DD-r2SCAN predicts that the Hf_Ga–V_Ga complex in beta-Ga2O3 (Ga sites: CN = 4 to O, d_avg = 1.84 Å, and CN = 4 to O, d_avg = 1.84 Å, M = 2 μB (q = 0), 1 μB (q = -1)) (remark: it has rearranged away from the named sites; one charge is never the lowest (negative U); such values missed their lab check) has a reorganization energy in charge state 0, from the optimized geometry of charge state -1 of 1.38 eV, a HR factor, q = 0, starting at the q = -1 geometry of 35, a ħω_eff, charge state q = 0, along the 0/-1 configuration coordinate of 34 meV, a reorganization energy in charge state -1, from the optimized geometry of charge state 0 of 1.39 eV, a HR factor, q = -1, starting at the q = 0 geometry of 33 and a ħω_eff, charge state q = -1, along the 0/-1 configuration coordinate of 37 meV.